Calculated properties

crystal  symmetry  system  theory  remark  formation energy [eV per atom]
rock-salt GeC  Fm-3m  -  PET-OMat-S (machine-learned potential)  -  1.2
orthorhombic InGa2P3  Cmc2_1  -  WC  doubtful: it includes the strain energy of another functional's geometry  -0.3
monoclinic NbMoSe4  Cm  -  GGA-PBE  doubtful: it includes the strain energy of another functional's geometry  -0.7
rhombohedral BiSbSe3  R3m  two-dimensional structure, 1 layer thick  SevenNet-l3i5+D3(BJ) (machine-learned potential)  -  -0.3
orthorhombic W2MoSi6  C222  -  r²SCAN  doubtful: it includes the strain energy of another functional's geometry  -0.3
trigonal Sn2GeSeTe2  P3m1  -  GGA-PBE  -  -0.3
hexagonal CoFe  P-6m2  -  DFT-LDA  doubtful: it includes the strain energy of another functional's geometry  0.0
trigonal ScGe2SbSe5  P3m1  -  PET-OMat-S (machine-learned potential)  doubtful: it includes the strain energy of another functional's geometry  -0.6